First-principles data

[PBEsol on HSE06 geometries] diamond cubic Si, carbon-nitrogen pair (C(i)–N(i)), charge 0, spin 1/2, about Cs symmetry, nucleus: Si with 1 N at 1.74 Å, 1 C at 1.84 Å and 3 Si at 2.32 to 2.50 Å, 1.84 Å from the atom with the most spin, mean of 2 alike (remark: the isotropic part lacks core polarization): ²⁹Si Fermi contact term = 16.6 MHz, ²⁹Si anisotropic HFCC A_aniso (A∥ = A_iso + 2A_aniso) = -0.29 MHz